DFT results

We ran DFT-r2SCAN on the (100) surface of ScPtPdZn (I-4m2) (8.2 Å film) and found that its mean nearest-neighbor separation is 2.664 angstrom, its film thickness t from the outermost nuclear positions is 6.604 angstrom and its shortest nearest-neighbor distance is 2.622 angstrom.
We ran DFT-HSE06 on the (110) surface of Rb4HfTe4 (I-42m) (20.9 Å film) and found that its mean nearest-neighbor separation is 3.150 angstrom, its film thickness t from the outermost nuclear positions is 20.42 angstrom and its shortest nearest-neighbor distance is 2.675 angstrom.
We ran DFT-HSE06 on the PbTi₂O₅(100) surface (Pmmn) (film thickness 9.3 Å) and found that its mean nearest-neighbor separation is 1.865 angstrom, its film thickness t from the outermost nuclear positions is 7.761 angstrom and its shortest nearest-neighbor distance is 1.669 angstrom.
We ran DFT-HSE06 on the FeNb₂O₆(010) surface (C2/m) (film thickness 7.5 Å) and found that its mean nearest-neighbor separation is 1.852 angstrom, its film thickness t from the outermost nuclear positions is 6.003 angstrom and its shortest nearest-neighbor distance is 1.744 angstrom.
When the CaFeO₂Cl(100) surface (C2/m) (film thickness 9.4 Å) is calculated with DFT-r2SCAN (remark: not the ground state), the mean nearest-neighbor separation is 2.119 angstrom, the film thickness t from the outermost nuclear positions is 8.876 angstrom and the shortest nearest-neighbor distance is 1.731 angstrom.
When the Cs₂PdAuO₄(010) surface (Amm2) (film thickness 5.2 Å) is calculated with DFT-r2SCAN, the mean nearest-neighbor separation is 2.203 angstrom, the film thickness t from the outermost nuclear positions is 3.521 angstrom and the shortest nearest-neighbor distance is 1.978 angstrom.
We ran DFT-r2SCAN on the Ti₃GaN(101) surface (P4/mbm) (film thickness 13.5 Å) and found that its mean nearest-neighbor separation is 2.141 angstrom, its film thickness t from the outermost nuclear positions is 12.97 angstrom and its shortest nearest-neighbor distance is 1.833 angstrom.
We ran DFT-r2SCAN on the V₃Mo₂Ru(110) surface (P4/mmm) (film thickness 4.3 Å) and found that its mean nearest-neighbor separation is 2.458 angstrom, its film thickness t from the outermost nuclear positions is 2.002 angstrom and its shortest nearest-neighbor distance is 2.418 angstrom.